Computed values

crystal  symmetry  method  computed E_g [eV]  experiment
CsK2Au3 intermetallic  P4/mmm  r2SCAN meta-GGA  0.2  -
HfCrRuGa intermetallic  F-43m  HSE06 hybrid DFT  0.2  -
SrUO8Se2  P-1  HSE06 hybrid DFT  3.8  -
SrZr4(AsO4)6  R-3  HSE06 hybrid DFT  6.4  -
V2FeIr9 intermetallic  P4/mmm  r2SCAN meta-GGA  0.0  -
Ca4RuO6  R-3c  HSE06 hybrid DFT  1.9  -
C8H11N4NaO8  P-1  HSE06 hybrid DFT  3.9  -
strontium copper arsenide (SrCuAs)  P63/mmc  HSE06 hybrid DFT  0.5  -
potassium rhodium iridium selenide (K3Rh2IrSe6)  C2/m  HSE06 hybrid DFT  1.8  -
C27H20Br2O3  P1  HSE06 hybrid DFT  3.6  -
PbTe  Pm-3m  HSE06 hybrid DFT  0.0  PbTe (phase not stated): band gap = 0.3 eV (thermal gap from high-temperature conductivity, approximate, intrinsic conductivity slope)
AgTlB2Br8  R-3  r2SCAN+rVV10  3.8  -
Pt5Cu2  C2/c  r2SCAN meta-GGA  0.0  -
silver zinc bromide (Ag2ZnBr4)  I-42m  HSE06 hybrid DFT  3.2  -
copper chromium tin sulfide (Cu3Cr8SnS16)  R3m  r2SCAN meta-GGA  0.0  -
barium tin bismuth phosphide (Ba2SnBiP)  P21/m  HSE06 hybrid DFT  0.0  -